Simulation summary

Within rev-vdW-DF2 on r2SCAN+rVV10 geometries, the reaction Si-N + CH3OH → Si-OCH3 + H-N of one molecule with one Si-N bond in hydrogenated amorphous silicon nitride (SiN:H) with 20% H (modelled as Si44N62H26) (mean over 3 typical bonds) (remark: barely checked against measurements; the glass is a bond-switching model; probably about 0.2 eV too low, to judge by coupled cluster on molecules; many such bonds gave no path; at some sites the attacked bond doesn't fully break; a higher saddle may lie on the way; at some sites it includes a lasting rearrangement of the glass) is found to have a transition-state energy relative to the gas-phase molecule and pristine glass of 2.87 eV.
Within rev-vdW-DF2, the (10-12) surface of NbSi2 in P6422 (outer planes as cut: Nb/Nb/Si/Si at depths of 0.0/0.4/0.5/0.8 Å) (remark: not checked against measurements) is found to have a workfunction of 3.99 eV. Measurements on NbSi2 (P6222) find a work function of 4.34 eV.
Within HISS, O_i in a-In-Ga-O (In:Ga = 1:5) (at a site where it rests at charge 0 as a peroxide ion, with O bonded to Ga at 1.95 Å, Ga at 1.98 Å, and O bonded to Ga at 1.92 Å, In at 2.58 Å, Fermi level at the conduction band minimum, against ½O2) (remark: a learned potential made the glass; not checked against measurements, and a related check on crystals missed; one site in one model) is found to have an E_f (q = 0) of 1.11 eV and an E_f (q = -2) of -2.90 eV.
Within r2SCAN+rVV10 on rev-vdW-DF2 geometries, one Fe atom on free-standing monolayer 1H-TaS2 with two S vacancies, one in each face and as close as they can be (remark: not checked against measurements; assumes that the spin changes freely; noisy, as this method makes the sheet falsely magnetic) is found to have an activation energy for penetration of the sheet from the site where it lands of 1.60 eV.
C2H5SH* on clean InP(110) (non-dissociative adsorption, θ = 0.68 nm⁻²) was studied in r2SCAN+rVV10, where its shortest bond from adsorbate S to surface In equals 2.73 Å and its largest S-H bond length change upon adsorption equals 0.011 Å.
the gas-phase dissociative ionization e⁻ + YCl3(NCMe) → YCl3 + MeCN⁺ + 2 e⁻ (NCMe: acetonitrile) was studied in ωB97M-V//ωB97X-D3(BJ) (remark: not checked against measurements), where its thermochemical threshold Eth(0 K) equals 13.21 eV.
Within HSE06 on r2SCAN+rVV10 geometries, cubic zinc-blende GaN with 33.3% of the cations substituted by Ca and 16.7% by Ta (zero external stress, random alloy modelled by one Ga24Ca16Ta8N48 SQS) (remark: not checked against measurements) is found to have a highest occupied level relative to that of the wurtzite phase, aligned at the anions of -0.01 eV and a conduction band minimum relative to that of the wurtzite phase, anion-aligned of -0.28 eV.
Within r²SCAN, an O atom (bonded to 1 In, 2 Ga and 1 Zn; 3.21 Å from the defect) at interstitial H (charge -1; as H on metal; nearest metals Ga at 1.7 Å, Zn at 1.7 Å, Zn at 2.8 Å, Ga at 3.1 Å and Zn at 3.2 Å) in amorphous-phase InGaZnO4 (remark: such values missed their lab check; a learned potential made the glass; usually not the lowest form at this charge) is found to have a ¹⁷O C_Q of -2.38 MHz and a quadrupole asymmetry parameter η of 0.61.